First-principles data

r²SCAN run on NiAs-type CrTe (P63/mmc) finished: N(E_F) = 0.38 per eV per atom
r²SCAN run on hexagonal LaPd3PtB (P6/mmm, no. 191) finished: per-atom electron population of the occupied La(5d) states = 1.9, band center ε_5d − E_F of occupied La states = -3.26 eV, per-atom electron population of the occupied La(4f) states = 0.2, band center ε_4f − E_F of occupied La states = -2.55 eV, per-atom electron population of the occupied Pd(4d) states = 9.1, band center ε_4d − E_F of occupied Pd states = -3.82 eV
r²SCAN run on trigonal Pt6CuZn10 (P-31m, no. 162) finished: shortest Pt–Zn distance = 2.54 angstrom, Zn–Zn nearest-neighbor distance = 2.60 angstrom, shortest Cu–Zn distance = 2.74 angstrom
r2SCAN+rVV10 run on monoclinic C13H16N2O4 (P21, no. 4) finished: calculated energy band gap = 3.22 eV
r2SCAN+rVV10 run on trigonal Cs2NdTbTe4 (P-3m1, no. 164) finished: n-type DOS effective mass = 1.2 m_0, N_C (300 K) = 3.5e+19 cm⁻³, energy separation to the next conduction band = 0.22 eV, hole eff. mass = 0.68 m_0, density-of-states mass m_d* for holes = 2.3 m_0, VB effective density of states at room temperature = 8.6e+19 cm⁻³
r²SCAN run on CaLaGa2 (Amm2) finished: K_0 = 47 GPa
r²SCAN run on monoclinic Cs2RbTlF4 (P2/m, no. 10) finished: shortest Tl–F distance = 2.82 angstrom, shortest Rb–F distance = 2.83 angstrom, shortest Cs–F distance = 2.97 angstrom
r2SCAN + spin-orbit coupling run on epsilon-Bi2O3 (Pccn, no. 56) finished: SOC-induced valence-band spin splitting = 0.00 meV, valence-band spin-splitting coefficient α = 0.00 eV Å, conduction-band spin splitting = 0.00 meV, conduction band spin splitting parameter α_c = 0.00 eV Å
r²SCAN run on orthorhombic Sr2Zn3Ge (Fmmm, no. 69) finished: real relative permittivity (n² − k²) at 633 nm = -9.7, optical dielectric constant (imaginary part, 633 nm) = 12
r²SCAN run on trigonal Ag5Bi2O6 (P-31m, no. 162) finished: atomic volume = 15.9 A^3/atom
r²SCAN run on BaMnRuAs2 (I-4m2) finished: magnetic moment at the Mn site = 3.30 Bohr magnetons, magnetic moment at the Ru site = -0.42 Bohr magnetons, magnetic moment at the As site = -0.09 Bohr magnetons
r2SCAN+U run on monoclinic BiMgCoO5 (P21/c, no. 14) finished: shortest Co–O distance = 1.85 angstrom, shortest Mg–O distance = 1.98 angstrom, shortest Bi–O distance = 2.06 angstrom
r2SCAN+rVV10 run on C11H15CuN3O5 (P-1) finished: per-atom electron population of the occupied N(2p) states = 4.0, centre of gravity of the occupied N 2p states with respect to the top of the valence band = -5.51 eV, per-atom electron population of the occupied H(1s) states = 0.6, centre of gravity of the occupied H 1s states with respect to the top of the valence band = -6.52 eV, per-atom electron population of the occupied Cu(3d) states = 9.2, centre of gravity of the occupied Cu 3d states with respect to the top of the valence band = -2.31 eV
r2SCAN+rVV10 run on monoclinic La4AuSe2S (P2/m, no. 10) finished: average atomic basin volume of lanthanum from Bader analysis = 23.2 Å^3, average atomic basin volume of gold from Bader analysis = 36.2 Å^3, average atomic basin volume of selenium from Bader analysis = 32.7 Å^3, average atomic basin volume of sulfur from Bader analysis = 29.2 Å^3
r²SCAN run on monoclinic La4Sn5Si2 (P2/m, no. 10) (remark: metallic, and in good metals electrons carry most of the heat) finished: Pugh's ratio B/G = 1.82, longitudinal sound velocity = 4.07 km/s, sound velocity v_T (shear mode) = 2.29 km/s, average sound velocity = 2.55 km/s, Debye temperature = 250 K, theoretical minimum κ_L = 0.52 W/mK
r²SCAN run on hexagonal Nb3B2S (P63/mmc, no. 194) finished: interband contribution to ε_2 at 0.5 eV = 68, interband contribution to ε_2 at 0.75 eV = 44, interband contribution to ε_2 at 1 eV = 28, interband contribution to ε_2 at 1.25 eV = 21, interband contribution to ε_2 at 1.5 eV = 20, interband contribution to ε_2 at 2 eV = 20